Calculated properties

isolated slab with 2 metal-atom layers built from bulk ferroelectric Pca21 Hf₀.₅Zr₀.₅O₂ in the (010) orientation, P along c, Hf/Zr alternating planes, lateral lattice relaxed, areas as cut, bare slab by HSE06 on r2SCAN+rVV10 geometries (remark: not checked against measurements; the film left that phase as it relaxed, and what it became depends on the search; the k-mesh can miss a band edge) -> ionisation potential averaged over the two faces 9.43 eV, mean electron affinity of the two faces 2.96 eV, theoretical bandgap energy (counting any surface states) 6.47 eV